First-principles data

Within hybrid DFT (HSE06), Po3 Sb2 in R-3m is found to have a computed band gap of 0.0 eV.